Calculated properties

crystal & case & theory & remark & result \\
\hline
non-crystalline Al$_2$O$_3$ with 7.2 surface OH groups per square nanometer & reaction CF3COOH → O2CCF3* + H*, 1.11 nm² cell & optB88-vdW//r2SCAN+rVV10 & not checked against measurements; one patch of a glass that a learned potential made; other bonds change too; the product is barely a minimum; the slab has a lower form & ΔE, separated reactants → adsorbed products -1.29 eV \\
the reaction CH2C(CH)CH2* → CH2C(CH)CH* + H* on Ru/Si-terminated CsCl-type RuSi(110) & - & RPBE//rev-vdW-DF2 & not checked against measurements & energy change of the surface reaction, each species adsorbed on its own 0.83 eV \\
non-crystalline HfO$_2$ with 6.7 surface OH groups per square nanometer & reaction O-H* + HfI4 → O-HfI3* + HI at a full inhibitor layer of acetylacetone (enol) (bound by Hacac + OH* → C5H7O2* + H2O; 3.3 per nm²), less one molecule per cell,, 1.19 nm² cell & ωB97M-V//r2SCAN+rVV10 & not checked against measurements; one patch of a glass that a learned potential made; the separated products may be too high & overall reaction energy, separated reactants to separated products -1.64 eV \\
reaction Si(CH3)3(N(CH3)2)* → Si(CH3)2(N(CH3)2)* + CH3* on W(110) & - & optB88-vdW//rev-vdW-DF2 & not checked against measurements & energy change of the surface reaction, each species adsorbed on its own -1.33 eV \\
bare MgO(100) & ligand transfer O* + SO2Cl2 → O-SO2Cl* + Cl*, which hands Cl to a top Mg atom (originally bonded to 5 O), 1.41 nm² cell & rev-vdW-DF2//r2SCAN+rVV10 & not checked against measurements; the ligand ends on another atom & reaction energy relative to the separated reactants -1.36 eV \\
step with initial state cyclo[CH(O)CHCHCHCH]* and final state CHCHCHCHCHO* on Cu (111) & - & RPBE//rev-vdW-DF2 & not checked against measurements & energy change of the surface reaction, each species adsorbed on its own 0.09 eV \\
CH$_3$C(C)C(CH$_2$)(CH$_3$)O* + O* -> CH$_3$C(C)C(CH)(CH$_3$)O* + OH* on Ru (0001) & - & r2SCAN+rVV10//rev-vdW-DF2 & not checked against measurements & energy change of the surface reaction, each species adsorbed on its own 0.73 eV \\
reaction Ti(N(CH3)2)2(NH2)* → Ti(N(CH3)2)2(NH)* + H* on N/Ti-terminated TiN(100) & - & r2SCAN+rVV10//rev-vdW-DF2 & this method puts whole depositions too far uphill & energy change of the surface reaction, each species adsorbed on its own 0.09 eV \\